First-principles data

V2Fe3Pt3 (Pmmm, no. 47), neutral platinum-on-vanadium antisite, calculated in a cell of 32 atoms by DFT-r2SCAN (remark: doubtful) → average DOS within approximately ±0.4 eV of the Fermi level 0.613 states/eV per atom, DOS spin polarization near E_F -68.42 %, total spin moment per cell 19.5 Bohr magnetons, max. atomic spin moment m_s 3.143 Bohr magnetons
WRu2Si(110) (P4/mmm, no. 123), 6.0 Å slab by DFT-PBEsol → E_vac − E_F 4.82 eV